Computed values

Within r2SCAN meta-GGA, Ge5Li3Mn5Ni5 [C2] is found to have a ρ_calc of 6.76 g/cm³, a decomposition energy ΔE_d (compound minus competing phases) of 13 meV atom⁻¹, a cohesive energy (E_coh) of 3.87 eV atom⁻¹ and a density of states at the Fermi level of 0.33 per eV per atom.
Within r2SCAN+rVV10, GeNaNbO5 [Cc] is found to have a ρ_calc of 4.39 g/cm³, a decomposition energy ΔE_d (compound minus competing phases) of 14 meV atom⁻¹ and a cohesive energy (E_coh) of 5.71 eV atom⁻¹.
TlNbI3Br3 [R3] was studied in vdW-DF-cx, where its ρ_calc equals 5.22 g/cm³ and its decomposition energy ΔE_d (compound minus competing phases) equals 26 meV atom⁻¹.
Within r2SCAN meta-GGA, Ru3SnTa2TiW3 [P4/nmm] is found to have a ρ_calc of 14.50 g/cm³, a decomposition energy ΔE_d (compound minus competing phases) of 4 meV atom⁻¹, a cohesive energy (E_coh) of 7.05 eV atom⁻¹ and a density of states at the Fermi level of 0.35 per eV per atom.